Within DD-r2SCAN, a nearest-neighbor C<sub>O</sub>–H<sub>i</sub> pair in monoclinic hafnia (O sublattice position coordinated by 3 Hf atoms, mean separation 2.08 Å, total spin magnetization 0 μB (charge state +1), 1 μB (charge state 0)) (remark: it has rearranged away from the named sites; a lower electronic state was found; one charge is never the lowest (negative U); such values missed their lab check) is found to have a vertical photoionization energy (electron release from charge 0) of 5.50 eV.